First-principles data

With LAK on r2SCAN geometries, we obtain for an O atom (bonded to 1 In and 2 Ga at 1.91 to 2.13 Å) in amorphous In-Ga mixed oxide with a molar In-to-Ga ratio of 1:5 (pristine, quenched model 8) (remark: such values missed their lab check; a learned potential made the glass) a quadrupole coupling C_Q of ¹⁷O of 6.40 MHz.